TM predicts that monoclinic TiSnS2Te2 [C2] (remark: doubtful: it includes the strain energy of another functional's geometry) has a formation energy per atom of -0.47 eV per atom. Measurements on EuC2 (phase not stated) find a formation enthalpy of -38.3 kJ/mol (298 K). PBEsol predicts that EuC2 [I4/mmm] has a formation energy per atom of -0.05 eV per atom. SCAN gives tetragonal CaAgInSi2 [I-4m2] (remark: doubtful: it includes the strain energy of another functional's geometry) a formation energy per atom of -0.18 eV per atom. MS1 predicts that Rb2ZrCl2I4 [C2/m] has a formation energy per atom of -1.61 eV per atom. HSE06 gives hexagonal LaRhGe [P-6m2] a formation energy per atom of -0.98 eV per atom. HSE06 gives tetragonal MgCd3Zr4Zn4 [I4mm] a formation energy per atom of -0.12 eV per atom. r2SCAN gives tetragonal Mg5GaSn [P4/mmm] a formation energy per atom of -0.14 eV per atom. optB88-vdW predicts that monoclinic Cd3TeS2 [C2] has a formation energy per atom of -0.59 eV per atom. Experimentally, K2PdCl4 (P4/mmm) has a formation enthalpy of -1095 kJ/mol (298 K). LDA predicts that tetragonal K2PdCl4 [P4/mmm] has a formation energy per atom of -1.56 eV per atom. PBEsol gives orthorhombic Sr3PbSe4 [Pmmm] a formation energy per atom of -1.69 eV per atom. PBEsol predicts that monoclinic Hf2TiTe3H6 [Cm] has a formation energy per atom of -0.55 eV per atom. HSE06 predicts that monoclinic InZnAs2 [P2/m] has a formation energy per atom of 0.05 eV per atom.